{"compound": "ordered GeS0.5Se0.5", "space_group": "P21/m, #11", "system": "nanosheet, 1 layer thick", "method": "vdW-DF-cx", "formation energy [eV per atom]": -0.2}